Calculated properties

Within r2SCAN+U and HSE06, NiP4O11 (P-1) is found to have a static k value of 5.1.
RbHSeO4 (P1) was studied in r2SCAN, where its static k value equals 5.9.
rhombohedral Hf3InF15 (#167) was studied in r2SCAN, where its static k value equals 8.7.
BaCl2·H2O (Pnma) was studied in r2SCAN, where its static k value equals 8.7.
monoclinic SbPO4 (#11) was studied in r2SCAN and r2SCAN+rVV10, where its static k value equals 16.3.
Within r2SCAN, hexagonal AlYCO (#186) is found to have a static k value of 17.4.
Within r2SCAN and PBEsol+U, monoclinic VTiMnSe2S2 (#8) is found to have a static k value of 26.9.
Within r2SCAN, orthorhombic ZrCuBiS4 (#74) is found to have a static k value of 30.2.